The reaction WCl5 → WCl4* + Cl* at a full inhibitor layer of bis(dimethylamino)dimethylsilane (bound by SiMe2(NMe2)2 → SiC4H12N* + C2H6N*; 1.3 per nm²) on bare W(110) (1.48 nm² cell) was studied in r2SCAN+rVV10, where its shorter forming-or-breaking W-Cl distance at the TS equals 2.93 Å, its d_long(W-Cl) of the reacting pairs at the TS equals 3.60 Å and its reacting tungsten–tungsten internuclear distance in the activated complex equals 2.90 Å.